DFT results

compound, space group, system, functional, result
MgCdCl4, "P2/c, no. 13", "freestanding sheet, 2-layer-thick film", PBE+D3(BJ), ⟨dNN⟩ 2.537 Å; geometric thickness (center to center of the outermost atoms) 8.774 Å; average spacing between neighboring layers 5.900 Å
(10-10) PtZnSn2 surface, "P-3m1, no. 164", 15.2 Å slab, PBE, ⟨dNN⟩ 2.676 Å; slab thickness between the outermost nuclei 13.54 Å; shortest interatomic distance 2.599 Å
(001) Ruddlesden-Popper barium orthoplumbate surface, "I4/mmm, no. 139", 19.9 Å slab, PBEsol, ⟨dNN⟩ 2.290 Å; slab thickness between the outermost nuclei 17.48 Å; shortest interatomic distance 2.120 Å
antimony(III) sulfide, "C2/m, no. 12", "freestanding sheet, thickness 1 layer", PBE+D3(BJ), ⟨dNN⟩ 2.503 Å; geometric thickness (center to center of the outermost atoms) 6.652 Å; a-axis lattice constant 3.785 Å; b-axis lattice constant 13.94 Å
HfSnS2Se2, "Pm, no. 6", "freestanding sheet, 2-layer-thick film", PBE+D3(BJ), ⟨dNN⟩ 2.579 Å; geometric thickness (center to center of the outermost atoms) 9.111 Å; average spacing between neighboring layers 6.018 Å
(001) IrCoSi2 surface, "P21, no. 4", 13.7 Å slab, PBEsol, ⟨dNN⟩ 2.345 Å; slab thickness between the outermost nuclei 12.06 Å; shortest interatomic distance 2.284 Å
SnGe, -, "film with its surfaces parallel to the (100) planes, ~11 Å thick, outermost Sn replaced by Pb", PBEsol, ⟨dNN⟩ 2.725 Å; geometric thickness (center to center of the outermost atoms) 10.05 Å; distance from a substituted site to the nearest host atom in the film 2.869 Å
(100) Pd2GeSi surface, "Pmn21, no. 31", 5.2 Å slab, PBE, ⟨dNN⟩ 2.438 Å; slab thickness between the outermost nuclei 3.363 Å; shortest interatomic distance 2.390 Å